Calculations on NaCa2PO (space group P4/mmm) with PBEsol yield a B<sub>0</sub> of 66 GPa.

Calculations on Mo<sub>3</sub>PtS<sub>7</sub>Te (space group P3m1, #156) with HSE06+D3(BJ) yield a B<sub>0</sub> of 65 GPa.

With PBEsol, we obtain for Hf2BiN (space group P63/mmc) a B<sub>0</sub> of 149 GPa.

Calculations on Sr2CuPbTe4 (space group P2/m) with PBEsol yield a B<sub>0</sub> of 35 GPa.